{"compound": "AlN", "space_group": "P42/mnm", "system": "-2% biaxial strain in the (110) plane", "method": "DFT-LDA", "strain energy [meV per atom]": 12.36, "mean in-plane stress σ∥ (positive = tensile) [GPa]": -9.594}